First-principles data

| formula | space group | functional | remark | total magnetic moment per atom [μ_B/atom] |
|---|---|---|---|---|
| indium aluminum fluoride In2AlF9 | P321 | r²SCAN | - | 0.0 |
| PbBiCuTe3 | Pnma | HSE06 | - | 0.0 |
| Co2InP | Pmmn | r²SCAN | - | 0.0 |
| strontium calcium tin oxide SrCaSn2O6 | Pmmn | HSE06 | - | 0.0 |
| CdSe2O5 | C2/c | r²SCAN+D4 | - | 0.0 |
| Be5Si2N6 | C2/c | r²SCAN | - | 0.0 |
| tantalum rhodium indium antimonide Ta3Rh4In2Sb3 | P-43m | r²SCAN+rVV10 | - | 0.0 |
| Ba3Y2Cu2PtO10 | C2/m | r²SCAN+U | - | 0.0 |
| CaY4Ni2Bi | I4/mcm | r²SCAN | - | 0.0 |
| lithium uranium nitride LiUN2 | I41/amd | r²SCAN | - | 0.0 |
| platinum copper germanide Pt4Cu3Ge | I4/mmm | r²SCAN | - | 0.0 |
| KInBi | P4/nmm | r²SCAN+rVV10 | - | 0.0 |
| TlIn2Pb | P4/mmm | r²SCAN+rVV10 | - | 0.0 |
| copper zinc oxide Cu2ZnO2 | P41212 | HSEsol | - | 0.0 |
| PaCu3 intermetallic | Pmmn | r²SCAN | - | 0.0 |
| cesium vanadium selenide Cs2VSe3 | C2/m | r²SCAN | - | 0.0 |
| Ag2MgSiO4 | I-4 | r²SCAN | - | 0.0 |
| CaMnF4 | I41/a | r²SCAN | - | 0.0 |
| gold aluminum sulfide AuAl5S8 | F-43m | r²SCANh | - | 0.0 |
| strontium dysprosium tantalum oxide Sr2DyTaO6 | P21/c | r²SCAN | 4f moments left out | 0.0 |
| HfNbCN | P4/mmm | r²SCAN | - | 0.0 |
| SbBO3 | Pc | HSE06 | - | 0.0 |
| chalcopyrite GaAlN2 | - | r²SCAN+rVV10 | - | 0.0 |
| CF-type CaAl2O4 | - | r²SCAN | - | 0.0 |